Calculations on the ligand transfer O* + BBr3 → O-BBr2* + Br*, which hands Br to a top In atom (originally bonded to 5 O) on bare bixbyite In2O3(111) (1.78 nm² cell) with HSE06-D3(BJ)//r²SCAN+rVV10 (remark: not checked against measurements; the ligand ends on another atom) yield a ΔE_rxn (separated reactants → product) of -2.12 eV and an energy of reaction at the most stable site found, referenced to the separated reactants of -3.65 eV.
With r²SCAN+rVV10//rev-vdW-DF2, we obtain for *Al(CH₃)₂ClI + *TaI₄ → *Ta(CH₃)I₄ + *Al(CH₃)ClI on Al-terminated Al₃Ta(110) (remark: this method puts whole depositions too far uphill) a ΔE of reaction with adsorbates at infinite separation of 0.35 eV.
Calculations on Mo(CH₂CHCH₂)(CO)* → Mo(CO)* + CH₂CHCH₂* on Mo(111) with r²SCAN+rVV10//rev-vdW-DF2 (remark: this method puts whole depositions too far uphill) yield a ΔE of reaction with adsorbates at infinite separation of 0.40 eV.
With rev-vdW-DF2, we obtain for CHC* → C2* + H* on the Ni/Si-terminated NiSi(010) surface (lattice parameters b < a < c) (remark: not checked against measurements; the surface itself rearranges) a ΔE of reaction with adsorbates at infinite separation of 0.37 eV.
With rev-vdW-DF2//r²SCAN+rVV10, we obtain for the reaction MeSO3H → O3SMe* + H* (by O-H scission, opening one of the surface's Si-N bonds; MeSO3H = methanesulfonic acid) on amorphous Si3N4 with 4.3 NH2 and 4.3 NH per nm² (1.16 nm² cell) (remark: not checked against measurements; its edge-sharing tetrahedra may be unusually reactive; one patch of a glass that a learned potential made; the slab has a lower form) a reaction energy with the products still adsorbed, referenced to the separated reactants of -1.20 eV.
With optB88-vdW//r²SCAN+rVV10, we obtain for the reaction O-H* + Ru(EtCp)2 → O-Ru(EtCp)* + EtCpH (Ru(EtCp)2 = bis(ethylcyclopentadienyl)ruthenium) at a full inhibitor layer of bis(dimethylamino)dimethylsilane (bound by SiMe2(NMe2)2 + H* → SiC4H12N* + C2H7N; 1.7 per nm²) on a-HfO₂ (6.7 OH/nm²) (simulation cell cross-section 1.19 nm²) (remark: not checked against measurements; a surface atom is drawn up, over an unknown barrier; one patch of a glass that a learned potential made) a reaction energy with the products still adsorbed, referenced to the separated reactants of 1.92 eV.
Calculations on AlH(CH₃)Cl(ads) → AlHCl(ads) + CH₃(ads) on mixed-terminated (Al/Sc) Al₃Sc(111) with r²SCAN+rVV10//rev-vdW-DF2 (remark: this method puts whole depositions too far uphill) yield a ΔE of reaction with adsorbates at infinite separation of 0.10 eV.
Calculations on the reaction Si-O + HF → Si-F + H-O of one molecule with one Si-O bond in non-crystalline Hf₂Si₂O₅N₂ (lowest identified by screening such bonds) with PBE0-D3(BJ) on r²SCAN+rVV10 geometries (remark: the same calculation in r2SCAN+rVV10 missed its lab check on reaction energies; a learned potential made the glass; the search is unsure in glasses with a metal; the attacked bond doesn't fully break) yield an overall reaction energy from the free gas molecule and guest-free glass to the product (negative if downhill) of -0.83 eV.
With optB88-vdW//rev-vdW-DF2, we obtain for the reaction CHCHCHCHCCHC* → CHCHCCHC* + C2H2* on Rh(111) (remark: not checked against measurements) a ΔE of reaction with adsorbates at infinite separation of 0.34 eV.
Calculations on the reaction NH3(g) + H* → NH2* + H2(g) (exchange with a surface group; the two bonds swap partners) at a surface C atom at a step's edge on H-covered (0001) surface of the 4H polytype of SiC, with bilayer steps (periodic surface cell, 2.62 nm²) with ωB97M-V//r²SCAN+rVV10 (remark: not checked against measurements) yield a reaction energy ΔE, separated reactants → separated products of 1.50 eV.
With rev-vdW-DF2, we obtain for *WO₂Br → *WO₂ + *Br over W(110) (remark: this method puts whole depositions too far uphill) a ΔE of reaction with adsorbates at infinite separation of -0.68 eV.
With HSE06-D3(BJ)//r²SCAN+rVV10, we obtain for the reaction C4H10O3P* + H2O → BuPO3H2 + OH* at a full inhibitor layer of butylphosphonic acid (bound by BuPO3H2 + OH* → PC4H10O3* + H2O; 4.7 per nm²) on a-Ta₂O₅ (4.7 OH/nm²) (simulation cell cross-section 1.27 nm²) (remark: r2SCAN+rVV10 missed its lab check on layers' densities and losses; one patch of a glass that a learned potential made; the reference surface relaxed to a lower form; the slab has a lower form) a reaction energy with the products still adsorbed, referenced to the separated reactants of -0.34 eV, an overall reaction energy, separated reactants to separated products of 1.58 eV and a reaction energy for desorption of the gaseous product of 1.92 eV.
With optB88-vdW//r²SCAN+rVV10, we obtain for the reaction Mo(NMe2)4 → C8H23MoN4* + H* (by C-H scission; Mo(NMe2)4 = tetrakis(dimethylamido)molybdenum) on bare Cu(111) surface (simulation cell cross-section 0.88 nm²) (remark: not checked against measurements) an adsorbed-product state energy with respect to the isolated reactants (with annealing of the surface) of -0.87 eV.
Calculations on the reaction cyclo[C(CH3)CH2CH2CHCH]* → MeCpH* + H* on Ir(111) (MeCpH: 1-methylcyclopentadiene) with RPBE//rev-vdW-DF2 (remark: not checked against measurements) yield a ΔE of reaction with adsorbates at infinite separation of -0.37 eV.
Calculations on the reaction O-SiMe3* + OH → O-SiMe2(CH2)* + H2O (hydrogen abstraction by a radical; following O-H* + SiMe3(NMe2) → O-SiMe3* + HNMe2; the grafted Si is bonded to one O of the surface) on α-cristobalite SiO2(101) with 4.9 single silanols per nm² (1.63 nm² cell) with ωB97M-V//r²SCAN+rVV10 with a CCSD(T) cluster correction (remark: not checked against measurements) yield a reaction energy ΔE, separated reactants → separated products of -0.78 eV, a reaction energy from separated reactants to adsorbed products, before desorption of -0.88 eV and an energy cost of desorbing the gaseous product from the surface of 0.10 eV.
With r²SCAN on r²SCAN+rVV10 geometries, we obtain for the reaction Ti-O + H2O → Ti-OH + H-O of one molecule with one Ti-O bond in amorphous TiO2 (lowest found in a search over such bonds) (remark: the same calculation in r2SCAN+rVV10 missed its lab check on reaction energies; a learned potential made the glass; the search is unsure in glasses with a metal; the attacked bond doesn't fully break) an overall reaction energy from the free gas molecule and guest-free glass to the product (negative if downhill) of -0.59 eV.